{"formula": "CoLaF7", "sg": "#14", "xc": "r2SCAN+U", "number of electrons in occupied 2p states per F atom": 5.5, "VBM-referenced center of mass of the occupied F 2p partial DOS [eV]": -1.81}
{"formula": "Y3Cu2Al9", "sg": "Immm", "xc": "DFT-r2SCAN", "number of electrons in occupied 4d states per Y atom": 2.3, "EF-referenced center of mass of the occupied Y 4d partial DOS [eV]": -2.26, "number of electrons in occupied 3d states per Cu atom": 9.7, "EF-referenced center of mass of the occupied Cu 3d partial DOS [eV]": -3.92, "number of electrons in occupied 3p states per Al atom": 2.3, "EF-referenced center of mass of the occupied Al 3p partial DOS [eV]": -3.37}
{"formula": "CoRhSn4", "sg": "C2/c", "xc": "DFT-r2SCAN", "number of electrons in occupied 3d states per Co atom": 8.0, "EF-referenced center of mass of the occupied Co 3d partial DOS [eV]": -1.71, "number of electrons in occupied 4d states per Rh atom": 8.4, "EF-referenced center of mass of the occupied Rh 4d partial DOS [eV]": -2.87, "number of electrons in occupied 5s states per Sn atom": 1.5, "EF-referenced center of mass of the occupied Sn 5s partial DOS [eV]": -7.16}
{"formula": "Ga4Ni3Co", "sg": "#139", "xc": "DFT-r2SCAN", "number of electrons in occupied 4p states per Ga atom": 2.4, "EF-referenced center of mass of the occupied Ga 4p partial DOS [eV]": -4.82}
{"formula": "BaCaAu4Bi2", "sg": "R-3m", "xc": "r2SCAN+rVV10", "number of electrons in occupied 5p states per Ba atom": 6.0, "EF-referenced center of mass of the occupied Ba 5p partial DOS [eV]": -13.57, "number of electrons in occupied 5d states per Au atom": 9.8, "EF-referenced center of mass of the occupied Au 5d partial DOS [eV]": -4.44, "number of electrons in occupied 6s states per Bi atom": 1.9, "EF-referenced center of mass of the occupied Bi 6s partial DOS [eV]": -11.17}
{"formula": "GaRhRuTi", "sg": "#216", "xc": "DFT-r2SCAN", "number of electrons in occupied 4s states per Ga atom": 1.1, "EF-referenced center of mass of the occupied Ga 4s partial DOS [eV]": -7.84, "number of electrons in occupied 4p states per Ga atom": 2.3, "EF-referenced center of mass of the occupied Ga 4p partial DOS [eV]": -4.15}
{"formula": "Ni9MoGe2", "sg": "#123", "xc": "DFT-r2SCAN", "number of electrons in occupied 4d states per Mo atom": 5.4, "EF-referenced center of mass of the occupied Mo 4d partial DOS [eV]": -3.89, "number of electrons in occupied 3d states per Ni atom": 8.9, "EF-referenced center of mass of the occupied Ni 3d partial DOS [eV]": -2.39, "number of electrons in occupied 4s states per Ge atom": 1.5, "EF-referenced center of mass of the occupied Ge 4s partial DOS [eV]": -10.15}
{"formula": "GaCoNd3S7", "sg": "#173", "xc": "DFT-r2SCAN", "number of electrons in occupied 3p states per S atom": 4.7, "VBM-referenced center of mass of the occupied S 3p partial DOS [eV]": -2.41}